We ran r²SCAN on an extra Pt atom in hydrogenated amorphous silicon nitride (SiN:H) with 20% H (charge -1, mean over cells' lowest sites) (remark: this method missed its lab check; the glass is a bond-switching model; charge or spin leaves the guest in some cells) and found that its distance from Pt to its nearest neighbor is 1.57 Å.